First-principles data

CaLaRu2Sn2 in P4mm by r2SCAN → density of states at the Fermi level 0.59 per eV per atom
Cs2ThBr6 in Fm-3m by r2SCAN+rVV10 → nearest-neighbour Th–Br distance 2.83 Å, nearest-neighbour Cs–Br distance 3.93 Å
BaSr2LaSe4 in P2/m by r2SCAN+rVV10 → ⟨q_Bader⟩(Ba) 1.34 e, ⟨q_Bader⟩(Sr) 1.46 e, ⟨q_Bader⟩(La) 1.70 e, ⟨q_Bader⟩(Se) -1.49 e
NaLiHgO2 in P3m1 by r2SCAN → average QTAIM atomic volume of Na 7.9 Å^3, average QTAIM atomic volume of Li 3.2 Å^3, average QTAIM atomic volume of Hg 20.3 Å^3, average QTAIM atomic volume of O 15.9 Å^3
C3H2K2O5 in P21/c by r2SCAN+rVV10 → pressure coefficient of the band gap dE_g/dP 5.4 meV/GPa, calculated hydrostatic deformation potential of the gap (dE_g/dlnV) -0.16 eV, calculated slope of the minimum direct gap vs. ln(V/V_0) -0.28 eV, bulk modulus of elasticity 29.6 GPa
NiPdV2O8 in P-3m1 by r2SCAN+U → EFG V_zz (Ni) 0.27 ×10²¹ V/m², Ni quadrupolar asymmetry parameter η_Q 0.00, magnitude of e²qQ/h at the Ni site 1.06 MHz, highest ν_NQR(Ni) 0.531 MHz, EFG V_zz (V) 2.28 ×10²¹ V/m², V quadrupolar asymmetry parameter η_Q 0.00
Ti4NiRu in P4/mmm by r2SCAN → ⟨q_Bader⟩(Ti) 0.78 e, ⟨q_Bader⟩(Ni) -1.45 e, ⟨q_Bader⟩(Ru) -1.67 e
quadruple perovskite CaCu3Ru4O12 by r2SCAN → plasma frequency 2.20 eV, rms band velocity at the Fermi level 2.44 ×10⁵ m/s, λ × ρ_0 26.9 ×10⁻¹⁶ Ω m², current spin polarization -100 %
Sr2PdPt3Al4 in P-4m2 by r2SCAN → worst-axis resistivity scaling figure of merit ρ_0 × λ 31.8 ×10⁻¹⁶ Ω m²
RbTa(AsO4)2 in C2/m by r2SCAN → number of electrons in occupied 4p states per Rb atom 6.0, Rb 4p-band center vs. VBM (occupied states) -7.70 eV, number of electrons in occupied 5d states per Ta atom 2.3, Ta 5d-band center vs. VBM (occupied states) -4.22 eV, number of electrons in occupied 4s states per As atom 0.5, As 4s-band center vs. VBM (occupied states) -8.49 eV
Ba3Ga2Al4 in P-6m2 by r2SCAN → number of electrons in occupied 3p states per Al atom 2.6, aluminum 3p band centre (filled states only, Fermi level at zero) -1.90 eV
K3Ta2AsS11 in Cc by r2SCAN → second-order elastic constant C46 -1.4 GPa